Calculated properties

With DFT-PBEsol, we obtain for monoclinic Sc2GeSe4 (C2/m, no. 12) a reciprocal of the direction-averaged inverse hole effective mass of 0.510 mₑ, a G_VRH of 28.04 GPa, a Young's modulus (Voigt–Reuss–Hill average) of 71.15 GPa, an isotropic Poisson ratio (VRH) of 0.269 and a longitudinal acoustic velocity (polycrystalline average) of 4.297 km/s.